1. AlSb in Pa-3, No. 205: r2SCAN+rVV10 magnetic moment 0.00 μB per atom